A substitutional niobium impurity at the molybdenum site (site 1 of 3) in WMo$_{3}$S$_{6}$Te$_{2}$ (Pm, No. 6) (1 in 6) was studied in r2SCAN+rVV10, where its calculated widest gap in the density of states around E$_{F}$ equals 0.638 eV and its calculated E$_{gap}$ (HOMO-LUMO) equals 0.000 eV. Within WC, SrCaSn2O6 (Pmn21) is found to have a calculated widest gap in the density of states around E$_{F}$ of 2.129 eV and a calculated E$_{gap}$ (HOMO-LUMO) of 2.129 eV. Within HSE06 hybrid DFT, a substitutional indium impurity at the lead site in AgPb$_{2}$ClBr$_{4}$ (C2/m, No. 12) (1 in 6) is found to have a calculated widest gap in the density of states around E$_{F}$ of 1.210 eV, a calculated E$_{gap}$ (HOMO-LUMO) of 0.883 eV, a cell spin magnetic moment of 1 μB and a maximum local spin moment of 0.395 μB. Y$_{3}$CuGeSe$_{7}$ (P6$_{3}$, No. 173) was studied in r2SCAN+rVV10, where its calculated widest gap in the density of states around E$_{F}$ equals 1.483 eV and its calculated E$_{gap}$ (HOMO-LUMO) equals 1.483 eV. Within HSE06 hybrid DFT, a substitutional chromium impurity at the hafnium site in 1T-hafnium(IV) sulfide (1 in 9) (remark: doubtful: the moment doesn't fit the electron count, so bands are partly filled on this k-mesh) is found to have a calculated widest gap in the density of states around E$_{F}$ of 1.594 eV, a calculated E$_{gap}$ (HOMO-LUMO) of 0.000 eV, a cell spin magnetic moment of 2.25 μB and a maximum local spin moment of 3.033 μB. As measured, HfS2 (P-3m1) has a band gap of 1.96 eV (n-type). A substitutional iridium impurity at the lead site (6-fold site) in minium (trilead tetraoxide) (1 in 12) was studied in HSE06 hybrid DFT, where its calculated widest gap in the density of states around E$_{F}$ equals 1.264 eV, its calculated E$_{gap}$ (HOMO-LUMO) equals 1.264 eV, its cell spin magnetic moment equals 1 μB and its maximum local spin moment equals 0.564 μB. In experiments on undoped Pb3O4 (red lead, P42/mbc), the band gap is 2.25 eV. Within r2SCAN+D3(BJ), Cu$_{2}$SnCl$_{6}$ (R3, No. 146) is found to have a calculated widest gap in the density of states around E$_{F}$ of 2.315 eV and a calculated E$_{gap}$ (HOMO-LUMO) of 1.008 eV. Within DFT (PBEsol), a substitutional selenium impurity at the oxygen site (site 3 of 4) in barium tellurate (P2$_{1}$/c, No. 14) (1 in 32) (remark: doubtful: the cell isn't fully relaxed) is found to have a calculated widest gap in the density of states around E$_{F}$ of 2.036 eV and a calculated E$_{gap}$ (HOMO-LUMO) of 2.036 eV. A substitutional palladium impurity at the mercury site in α-mercury(II) sulfide (1 in 12) was studied in HSE06 hybrid DFT, where its calculated widest gap in the density of states around E$_{F}$ equals 1.377 eV and its calculated E$_{gap}$ (HOMO-LUMO) equals 1.377 eV. When undoped HgS (red HgS, P3121) is measured, the band gap is 2.1 eV. Within DFT (PBEsol), a substitutional bromine impurity at the sulfur site in AgCuCdSiS$_{4}$ (I$\bar{4}$, No. 82) (1 in 16) is found to have a calculated widest gap in the density of states around E$_{F}$ of 0.774 eV and a calculated E$_{gap}$ (HOMO-LUMO) of 0.000 eV. Ba substituting for Hf in cubic Hf3N4 (I-43d) (1 in 12) was studied in HSE06 hybrid DFT, where its calculated widest gap in the density of states around E$_{F}$ equals 2.284 eV and its calculated E$_{gap}$ (HOMO-LUMO) equals 2.284 eV. Experiment gives undoped Hf3N4 (cubic (c-Hf3N4), I-43d) a band gap of 1.8 eV. Within r2SCANh, a substitutional arsenic impurity at the aluminum site in 2H-silver aluminium oxide (25% As) is found to have a calculated widest gap in the density of states around E$_{F}$ of 1.675 eV and a calculated E$_{gap}$ (HOMO-LUMO) of 1.675 eV. When undoped AgAlO2 (β, cristobalite type) is measured, the band gap is 2.83 eV. A substitutional sulfur impurity at the selenium site (site 2 of 2) in MoSeTe (Imm2, No. 44) (1 in 8) was studied in rVV10, where its calculated widest gap in the density of states around E$_{F}$ equals 0.649 eV and its calculated E$_{gap}$ (HOMO-LUMO) equals 0.649 eV. A substitutional iodine impurity at the sulfur site in hawleyite (cadmium monosulfide) (3.7% I) was studied in HSE06 hybrid DFT, where its calculated widest gap in the density of states around E$_{F}$ equals 2.015 eV and its calculated E$_{gap}$ (HOMO-LUMO) equals 0.000 eV. When undoped CdS (sphalerite, F-43m) is measured, the band gap is 2.42 eV (298 K). A substitutional aluminum impurity at the cadmium site (site 4 of 5) in Cd$_{5}$S$_{2}$Se$_{3}$ (Cm, No. 8) (1 in 15) was studied in HSE06 hybrid DFT, where its calculated widest gap in the density of states around E$_{F}$ equals 1.206 eV and its calculated E$_{gap}$ (HOMO-LUMO) equals 0.000 eV. Within vdW-DF3-opt2, a substitutional phosphorus impurity at the sulfur site (site 2 of 3) in Pb$_{2}$STe (P1, No. 1) (1 in 6) is found to have a calculated widest gap in the density of states around E$_{F}$ of 0.268 eV and a calculated E$_{gap}$ (HOMO-LUMO) of 0.000 eV.